According to SevenNet-l3i5 (machine-learned potential), the (001) orthorhombic platinum monosilicide surface (Pnma, no. 62) (8.9 Å film) has a surface energy of 1.27 J/m2.
According to DFT-LDA, the (001) InGaAlN3 surface (P21, no. 4) (9.8 Å film) has a surface energy of 2.19 J/m2.
At the GGA-PBE level, Si3GeN4O2 (P1) shows an enthalpy of mixing ΔH_mix from the Cmc21 end members Si2N2O and Ge2N2O of 2.715 meV atom⁻¹.
According to GGA-PBEsol, a Sn_Ti center in tetragonal strontium titanium oxide (1 in 8) has a lattice constant a of 5.517 Å, a length of lattice vector c of 7.874 Å, a mean distance between the dopant and its 6 nearest neighbours of 2.032 Å and a per-atom volume change ΔV/V0 of 1.522 %.
At the GGA-PBE level, Na2Sr6BiSbO12 (R-3, no. 148) (remark: doubtful) shows a hole effective mass (harmonic mean over directions) of 2.521 mₑ.
At the r²SCAN level, the (100) tetragonal germanium monoarsenide surface (5.6 Å film) shows a density of states within about 0.2 eV of the Fermi energy of 0.476 states/eV per atom.
At the GGA-PBE level, Ti4Ni4PtGeSi2 (Pm, no. 6) (remark: doubtful: the average over energy may be far from the value at the Fermi level itself, and can even change the other way) shows a density of states within about 0.4 eV of the Fermi energy of 0.722 states/eV per atom.
According to r²SCAN, La3Pd3As4 (I-43d, no. 220) has a lattice constant a of 9.639 Å.
At the MACE-MPA-0 (machine-learned potential) level, the (100) surface of Si3C2Ge (Imm2) (6.5 Å film) shows a surface energy of 1.33 J/m2.
At the r²SCAN level, Fe4Te3S5 (R3, no. 146) (remark: doubtful: it includes the strain energy of another functional's geometry) shows a formation energy per atom of -0.24 eV per atom.
According to r²SCAN, a V_P^0 center (next to 2 Al and 2 Ga) in AlGa2P3 (I-4m2, no. 119) (30-atom cell) has a highest spin moment of any atom of 0.108 μ_B.
At the vdW-DF-C09 level, a sheet of SnGeS2Se2 (Pm) (1 layer) (remark: doubtful) shows an electron affinity (EA) of 5.49 eV.